{"formula": "SnCs4PBr3", "sg": "#187", "xc": "PBEsol", "cell volume per atom [A^3/atom]": 48.0}
{"formula": "CuC5As3H4S", "sg": "#4", "case": "at 4 GPa", "xc": "PBE+D3(BJ)", "cell volume per atom [A^3/atom]": 11.8}
{"formula": "Ir2RuTiO8", "sg": "#35", "case": "+0.8% uniaxial strain along [010]", "xc": "PBE", "cell volume per atom [A^3/atom]": 10.9}
{"formula": "BiCuCs2Cl6", "sg": "#225", "case": "at 4 GPa", "xc": "PBEsol", "cell volume per atom [A^3/atom]": 25.5}
{"formula": "TiHf2S6", "sg": "#12", "case": "-2% biaxial strain in the (001) plane", "xc": "PBE+D3(BJ)", "cell volume per atom [A^3/atom]": 19.7}
{"formula": "PbCdSSe", "sg": "R3m", "xc": "vdW-DF-C09", "cell volume per atom [A^3/atom]": 24.4}
{"formula": "Ni2CoPd", "sg": "#216", "xc": "EAM (force field)", "cell volume per atom [A^3/atom]": 12.2}
{"formula": "Ti2GaCuO6", "sg": "#146", "case": "+0.8% uniaxial strain along [1-100]", "xc": "PBE", "cell volume per atom [A^3/atom]": 10.5}
{"formula": "MnCdSSe", "sg": "#8", "xc": "SevenNet-0 (machine-learned potential)", "cell volume per atom [A^3/atom]": 26.0}
{"formula": "Ruddlesden-Popper ZrSr2O4", "sg": "#139", "case": "+2.4% biaxial strain in the (001) plane", "xc": "rigid-ion Morse (force field)", "cell volume per atom [A^3/atom]": 16.4}
{"formula": "Al4Te2SeS", "sg": "P3m1", "xc": "PBE+D3(BJ)", "cell volume per atom [A^3/atom]": 26.6}
{"formula": "RuGe2", "sg": "#64", "case": "-2% biaxial strain in the (001) plane", "xc": "r2SCAN", "cell volume per atom [A^3/atom]": 16.0}